HCl adsorbed on AlN(10-10) with one NH2 on each top Al and one H on each top N, coverage 1.08 per nm², intact by HSE06-D3//r2SCAN+rVV10 (remark: not checked against measurements; at best metastable, as a reacted form is lower in r2SCAN+rVV10) -> adsorption energy, defined as E(adsorbate/surface) − E(surface) − E(free adsorbate) -0.19 eV
the reaction iPr-amd* → CH3CH(CH3)NC(CH3)NC(CH3)CH3* + H* on Ni-terminated δ-Ni2Si(100) (axes b < a < c), iPr-amd: N,N'-diisopropylacetamidinate by r2SCAN+rVV10//rev-vdW-DF2 (remark: the same calculation in rev-vdW-DF2 missed its lab check) -> activation barrier relative to the adsorbed reactant 0.83 eV
amorphous form of Ga2O3, Ga atom (bonded to 4 O at 1.79 to 1.97 Å), defect-free, quenched sample 2 by LAK on r2SCAN geometries (remark: such values missed their lab check; a learned potential made the glass) -> ⁷¹Ga QCC (C_Q) 34.9 MHz
non-crystalline In–Ga–Zn oxide with [In]:[Ga]:[Zn] = 1:2:1, Ga atom (bonded to 5 O; 3.53 Å from the defect) at interstitial H (charge -1; as H on metal; nearest metals In at 1.8 Å, Ga at 2.2 Å, Ga at 2.7 Å, Zn at 3.1 Å and In at 3.1 Å) by LAK on r2SCAN geometries (remark: such values missed their lab check; a learned potential made the glass; usually not the lowest form at this charge) -> ⁷¹Ga QCC (C_Q) 12.7 MHz
alpha-quartz SiO2 (space group P3_221), (P_Si + C_Si) complex, charge +1, C1 symmetry, local vibrational mode: the highest of 4 by r2SCAN meta-GGA (remark: its lab check passed, but had no case like this) -> harmonic isotope shift ν(¹³C) − ν(¹²C) for substitution of the defect C atom -39.7 cm^-1, harmonic isotopic shift on replacing ¹⁶O with ¹⁸O at a site 1.27 Å from the defect's C -13.3 cm^-1
gas-phase reaction e + (LiF)2 → e + LiF⁺ + LiF⁻ by ωB97M-V//ωB97X-D3(BJ) (remark: not checked against measurements) -> thermodynamic threshold energy at 0 K 13.31 eV
partially F-substituted Si(110):H (one H per top Si atom, 4.8 H nm⁻² exchanged for F), reaction H(surface) + 1/2 F2(g) → F(surface) + 1/2 H2(g), 1.25 nm² cell by HSE06//r2SCAN+rVV10 (remark: r2SCAN+rVV10 missed its lab check on metals) -> mean ΔE_rxn from zero up to this coverage -3.71 eV
NCCN(ads) → CCN(ads) + N(ads) on the Rh(111) surface by harmonic transition-state theory on r2SCAN+rVV10//rev-vdW-DF2 (remark: the same calculation in rev-vdW-DF2 missed its lab check on barriers; the slab's lower magnetic state isn't used) -> log10 of the forward rate constant in s⁻¹ at 200 °C 5.1, log10 of the forward rate constant in s⁻¹ at 300 °C 6.5, log10 of the forward rate constant in s⁻¹ at 400 °C 7.4, log10 kb (s⁻¹ per site, unit coverages) at 300 °C -3.2
Cl substituting for Sc at the coincidence interface of Al3Sc(111) with N-terminated WC-type TaN(0001), one solute atom per 0.87 nm², matched at 1:4 surface cells, rotated by 0°, TaN strained by -1.6% and -1.6% by RPBE (remark: not checked against measurements; an idealized interface, with no sites tried inside the TaN) -> segregation energy at the most stable site, relative to a substitutional site in bulk Al3Sc (negative = favorable segregation) -0.82 eV
gas-phase reaction Ru(CH2CHCHCH2)(PhEt) → Ru(PhEt) + CH2CHCHCH2, PhEt: ethylbenzene by a collision-limit estimate on ωB97M-V//PBE0-D3(BJ) with Lindemann falloff (remark: not checked against measurements; unsure, as CCSD(T) disagrees; the products need a change of spin) -> log10 of the upper limit to the rate constant in s⁻¹ at 300 °C in 100 Pa of N2 -10.0
monoclinic HfO2, (V_O + F_O) complex, in its lowest form at each charge by HSE06 hybrid DFT (remark: the pair may not be bound; the supercell may bias an open shell's anisotropy; not checked against measurements) -> rate of change of the formation energy with equibiaxial tensile strain in (001), charge +2, Fermi level at the top of the valence band 54 meV/%, slope of defect formation energy vs. tensile strain, uniaxial stress along [100], charge +2, Fermi level at the valence band edge 69 meV/%
Sn-doped 4H-SiC (P6₃mc, 1.56% of C sites substituted, 7.6×10²⁰ cm⁻³), periodic array of neutral dopants, site beside 4 Si (hexagonal), at the undoped r2SCAN lattice, site symmetry 3m, no spin-orbit coupling by TASK on r2SCAN geometries (remark: not checked against measurements; another form is close in energy, and other methods may prefer it) -> computed mean energy of the Sn p level in the gap (above the valence band edge) 0.87 eV, computed bottom of the Sn p level in the gap (above the valence band edge) 0.64 eV, computed top of the Sn p level in the gap (above the valence band edge) 1.19 eV, occupied fraction of the Sn p-like level inside the energy gap 100 %, share on Sn of the Sn p level in the gap 33 %
beta-Si3N4 (space group P63/m), C on Si's site next to a vacancy of N, charge -2, spin 1/2, on the N site with 3 Si at a mean 1.74 Å, about C1 symmetry, nucleus: Si with 4 N at 1.72 to 1.77 Å, 3.05 Å from the atom with the most spin by PBEsol on HSE06 geometries (remark: the isotropic part lacks core polarization) -> ²⁹Si a_iso -29.6 MHz, axial component b of the ²⁹Si hyperfine tensor (A∥ = a + 2b) -2.83 MHz
amorphous InGaZnO4, Ga atom (bonded to 4 O at 1.81 to 1.91 Å), defect-free, quenched sample 1 by r2SCAN meta-GGA (remark: such values missed their lab check; a learned potential made the glass) -> ⁷¹Ga QCC (C_Q) 13.0 MHz, quadrupolar asymmetry parameter ηQ 0.83
isolated Na adatom on free-standing 1H-phase monolayer MoS2 with one S vacancy in the top surface, strained biaxially by +4% (tensile) by rev-vdW-DF2 on r2SCAN+rVV10 geometries (remark: the same calculation in r2SCAN+rVV10 missed its lab check) -> binding energy at the most stable site, relative to the free atom (positive = bound) 2.37 eV, energy at the top of the pass-through barrier, relative to the atom far from the sheet 2.54 eV, ΔE at the most stable site, relative to an adatom on the defect-free sheet -0.58 eV, relative energy of the pass-through transition state (zero: adatom on pristine sheet) 4.33 eV
gas-phase electron-impact dissociative ionization SbH2Br + e⁻ → H⁺ + SbHBr + 2e⁻ by ωB97M-V//ωB97X-D3(BJ) (remark: not checked against measurements) -> thermodynamic threshold energy at 0 K 16.11 eV
TiSi (space group Pnma), V_Ti–V_Si complex by RPBE (remark: the same calculation in r2SCAN missed its lab check on diffusion in compounds) -> energy barrier for migration in the a direction, Em 1.81 eV, Ea for diffusion ∥ a, including the formation energy, stoichiometric material at 300 °C 5.21 eV, migration barrier along b 1.29 eV, activation energy for diffusion along b (formation + migration), stoichiometric crystal at 300 °C 4.69 eV, migration energy Em (∥ c) 1.92 eV, Q∥c (formation plus migration), stoichiometric crystal at 300 °C 5.32 eV
bare W(110), reaction WCl5 → WCl4* + Cl* at a full inhibitor layer of bis(dimethylamino)dimethylsilane (bound by SiMe2(NMe2)2 → SiC4H12N* + C2H6N*; 1.3 per nm²), 1.48 nm² cell, gas at 10 Pa by transition-state theory on rev-vdW-DF2//r2SCAN+rVV10 (remark: not checked against measurements; from a constrained structure, not a true saddle; the rate leaves out the wait in a deeper state, so may be far too fast; the top may be a constrained point on the way into the layer; with estimated vibrations) -> log10 of the rate constant of the reverse reaction in s⁻¹ at 400 °C -5.8, log10 of the reaction probability at 400 °C 0.0
cyclo[CCH2CH2CH(O)CHCH2CH2CH]_ads → cyclo[CCH(O)CH2CH2CCHCH2CH2]_ads + H_ads at the ruthenium (0001) surface by r2SCAN+rVV10//rev-vdW-DF2 (remark: the same calculation in rev-vdW-DF2 missed its lab check) -> activation barrier relative to the adsorbed reactant 0.28 eV
surface reaction BF(ads) → B(ads) + F(ads) on Ir(111) by RPBE//rev-vdW-DF2 (remark: not checked against measurements) -> reaction energy for separately adsorbed reactants and products 2.25 eV
SnF4 (001), reaction Sn* + 4 F* + 2 PMe3(g) → Sn vacancy + SnF4(PMe3)2(g) at a top Sn atom (originally bonded to 6 F), 1.65 nm² cell by HSE06-D3(BJ)//r2SCAN+rVV10 (remark: not checked against measurements) -> overall reaction energy per removed atom 1.45 eV
180° polarization domain wall on the (010) plane of orthorhombic Hf0.5Zr0.5O2 (space group No. 29, Pca2_1), with the tetragonal pattern kept and the polar layers shifted by half a cell, cations ordered in planes that alternate along c, at +1% biaxial strain across the polar axis by DFT (PBEsol) (remark: not checked against measurements) -> domain wall formation energy (DWE) 293.7 mJ/m², DW motion barrier for a uniform one-step displacement of the whole wall, O confined to its cation tetrahedron 53.5 mJ/m², ΔP across the wall (O staying in its cation tetrahedron) 101.8 μC/cm2
wet-etch step in which aqueous H3O⁺ breaks the Si-Cl bond of SiH2(SiH3)-Cl (a model cluster for silicon previously etched with a halogen) by acid hydrolysis, 3 further explicit waters, etchant at 1 mol/L, associative path by ωB97M-V/C-PCM//B3LYP-D4 (remark: this method missed its lab check; the change with temperature is unreliable; probably too high, as the hydronium must stay beside the bond) -> base-10 logarithm of the per-bond Eyring rate in s⁻¹ at 80 °C and an etchant concentration of 1 mol L⁻¹ -0.7, base-10 logarithm of the per-bond Eyring rate in s⁻¹ at 160 °C and an etchant concentration of 1 mol L⁻¹ 0.0
wurtzite GaN with Sb on 4.17% of the cation sites, stress-free, one quasi-random Ga46Sb2N48 cell by DFT-LDA (remark: the same calculation in r2SCAN+rVV10 missed its lab check) -> ε∞,⊥ 6.12, extraordinary component of the high-frequency dielectric tensor, E ∥ c 6.34